First-principles data

| Formula | Space group | Case | Theory | Average DOS within approximately ±0.4 eV of the Fermi level [states/eV per atom] |
|---|---|---|---|---|
| Zr2S3 | C2/m | V_Zr^0 defect (site 3 of 3), 30-atom cell | TM | 0.347 |